[HSE06 (partly with r²SCAN force constants) + T-matrix] ZnInGaO4 (space group R3m), vacancy on O's site, ordered model, (1 Ga + 3 In)-coordinated O site, neutral (remark: not checked against measurements; the real, disordered material conducts heat much less well; a lower structure may have been missed; this charge state may not be the stable one): lowest phonon resonance frequency (sharp or broad resonance) in the scattering phase shifts = 2.1 THz
[PBEsol (partly with r²SCAN force constants) + T-matrix] 3C-SiC (space group F-43m), Na on C's site, charge +2, 1 unpaired electron, Na relaxed off the site (remark: not checked against measurements; the defect's scattering is probably a little low; a charged defect's resonance can depend on the cell's size; leaves out scattering by the defect's spin or reorientation; from a small supercell, whose images affect the defect strongly; rough, as an atom is too loosely held to be harmonic): lowest phonon resonance frequency (sharp or broad resonance) in the scattering phase shifts = 1.3 THz
[HSE06 (partly with r²SCAN force constants) + T-matrix] boron nitride (space group F4̄3m, No. 216), hydrogen incorporated on the nitrogen sublattice (HN), charge +2 (remark: not checked against measurements; the defect's scattering is probably a little low; a charged defect's resonance can depend on the cell's size; from a small supercell, whose images affect the defect strongly; rough, as a distortion around the defect is nearly unstable): lowest phonon resonance frequency (sharp or broad resonance) in the scattering phase shifts = 11 THz
[PBEsol (partly with r²SCAN force constants) + T-matrix] diamond (carbon), interstitial copper atom (Cuᵢ), charge -2, 1 unpaired electron (remark: not checked against measurements; leaves out scattering by the defect's spin or reorientation; from a small supercell, whose images affect the defect strongly): lowest phonon resonance frequency (sharp or broad resonance) in the scattering phase shifts = 2.9 THz
[PBEsol (partly with r²SCAN force constants) + T-matrix] alpha-alumina, interstitial sodium atom (Naᵢ), charge +1 (remark: not checked against measurements; the defect's scattering is probably a little low; a charged defect's resonance can depend on the cell's size): lowest phonon resonance frequency (sharp or broad resonance) in the scattering phase shifts = 7.2 THz
[r²SCAN + T-matrix] wurtzite aluminum nitride, tantalum incorporated on the aluminum sublattice (TaAl), charge +1, 1 unpaired electron (remark: not checked against measurements; the defect's scattering is probably a little low; a charged defect's resonance can depend on the cell's size; leaves out scattering by the defect's spin or reorientation; the force constants are rough): lowest phonon resonance frequency (sharp or broad resonance) in the scattering phase shifts = 2.5 THz
[HSE06 (partly with r²SCAN force constants) + T-matrix] cubic boron arsenide, titanium incorporated on the boron sublattice (TiB), neutral, 1 unpaired electron, Ti relaxed off the site, like an interstitial beside a vacancy (remark: not checked against measurements; leaves out scattering by the defect's spin or reorientation; rough, as its electronic state depends on the k-points): lowest phonon resonance frequency (sharp or broad resonance) in the scattering phase shifts = 2.7 THz
[HSE06 (partly with r²SCAN force constants) + T-matrix] zincite (zinc oxide), carbon incorporated on the oxygen sublattice (CO), charge +4, C relaxed off the site, like an interstitial beside a vacancy (remark: not checked against measurements; the defect's scattering is probably a little low; a charged defect's resonance can depend on the cell's size; from a small supercell, whose images affect the defect strongly; rough, as an atom is too loosely held to be harmonic; the force constants are rough): lowest phonon resonance frequency (sharp or broad resonance) in the scattering phase shifts = 1.1 THz
[r²SCAN + T-matrix] c-silicon, interstitial iron atom (Feᵢ), neutral, 2 unpaired electrons (remark: not checked against measurements; leaves out scattering by the defect's spin or reorientation): lowest phonon resonance frequency (sharp or broad resonance) in the scattering phase shifts = 5.5 THz
[r²SCAN + T-matrix] baddeleyite-type hafnium oxide, vanadium incorporated on the hafnium sublattice, charge +1 (remark: not checked against measurements; the defect's scattering is probably a little low; a charged defect's resonance can depend on the cell's size; the host's anharmonic force constants fit less well than usual): lowest phonon resonance frequency (sharp or broad resonance) in the scattering phase shifts = 6.3 THz
[r²SCAN + T-matrix] zinc blende GeSi, interstitial phosphorus atom (Pᵢ), ordered model, charge -1 (remark: not checked against measurements; the real, disordered material conducts heat much less well): lowest phonon resonance frequency (sharp or broad resonance) in the scattering phase shifts = 1.3 THz
[r²SCAN + T-matrix] bromellite (beryllium oxide), carbon incorporated on the beryllium sublattice (CBe), charge +2 (remark: not checked against measurements; the defect's scattering is probably a little low; a charged defect's resonance can depend on the cell's size): lowest phonon resonance frequency (sharp or broad resonance) in the scattering phase shifts = 13 THz